Crystal & Space group & Case & Theory & Remark & Result \\
\hline
YCuIn & P-62m & (11-21) surface & r²SCAN & on the YCu side of (11−21), C next to Cu and Y, O to Y & barrier to splitting adsorbed CO2 in r2SCAN 0.78 eV; transition-state energy for splitting CO2 in r2SCAN -1.56 eV \\
Sn5Se7 (001) surface & No. 12 & - & r²SCAN & on the second side of (001), C next to Se, O to Sn & barrier to splitting adsorbed CO2 in r2SCAN 2.50 eV; barrier to splitting gaseous CO2 in r2SCAN 2.353 eV; energy of CO2's fragments side by side in r2SCAN 1.56 eV; transition-state energy for splitting CO2 in r2SCAN 2.35 eV \\
TlPb3Se4 (010) surface & No. 65 & - & r²SCAN & on the TlPbSe2 side of (010), next to Se & barrier to splitting adsorbed CO2 in r2SCAN 3.07 eV; barrier to splitting gaseous CO2 in r2SCAN 2.926 eV; transition-state energy for splitting CO2 in r2SCAN 2.93 eV \\
PdCu3Au4 (104) surface & No. 123 & - & r²SCAN & on (104), nearest to Au and Cu & barrier to splitting adsorbed CO2 in r2SCAN 1.87 eV; barrier to splitting gaseous CO2 in r2SCAN 1.735 eV; energy of CO2's fragments side by side in r2SCAN 1.59 eV; transition-state energy for splitting CO2 in r2SCAN 1.73 eV \\